- Al4 Cu1 Pd3 Y2 [P-4m2, no. 115]: r2SCAN free-carrier plasma energy without interband screening 5.31 eV, minimum unscreened ħω_p over polarizations 4.55 eV, energy of the lowest plasmon mode 14.03 eV, −ε1/ε2 at 633 nm 1.4, solar absorptance of an opaque sample 30 %, fraction of daylight transmitted by a 10-nm-thick film 47 %